{"compound": "FrAs4O6Cl", "space_group": "P6/mmm", "method": "r2SCAN+rVV10", "magnetic moment per atom [μB/atom]": 0.00}
{"compound": "LiSnN", "space_group": "R3m", "method": "DFT-r2SCAN", "magnetic moment per atom [μB/atom]": 0.00}
{"compound": "WIBr2", "space_group": "Cc", "method": "r2SCAN+U", "maximum local magnetic moment [μ_B]": 2.09, "magnetization [T]": 0.00, "min(E_non-FM) − E_FM [meV per magnetic atom]": -40}
{"compound": "Mn4AsCl5", "space_group": "P2/m", "method": "r2SCAN+U+rVV10", "maximum local magnetic moment [μ_B]": 4.39, "magnetization [T]": 0.00, "min(E_non-FM) − E_FM [meV per magnetic atom]": -62}
{"compound": "KScO2", "space_group": "R-3m", "method": "DFT-HSE06", "atomic volume [A^3/atom]": 13.7}
{"compound": "Mo3B2", "space_group": "P4/mbm", "method": "DFT-r2SCAN", "magnetic moment per atom [μB/atom]": 0.00}
{"compound": "AgFeOF2", "space_group": "Imma", "method": "PBE, unrelaxed", "mean altermagnetic band splitting calculated with PBE [eV]": 0.062, "maximal altermagnetic spin-splitting energy at the GGA-PBE level [eV]": 0.26, "highest magnetic moment on any atomic site at the PBE level [μ_B]": 3.48}
{"compound": "CaAuGa", "space_group": "Pnma", "method": "DFT-r2SCAN", "volumetric mass density [g/cm^3]": 8.01, "energy relative to the most stable decomposition products [meV per atom]": 7, "cohesive energy per atom [eV/atom]": 3.55, "N(E_F) [per eV per atom]": 0.41}